First-principles data

DFT-r2SCAN predicts that F on Te's site next to a vacancy of Cd in zinc-blende CdTe in F-43m (in its lowest form at each charge) (remark: not checked against measurements) has an ε(+/-) − E_v of 0.03 eV, a pressure derivative of the (+1/-1) level position above the valence-band maximum of -73 meV/GPa and a pressure coefficient of E_C − ε(+1/-1) of 153 meV/GPa.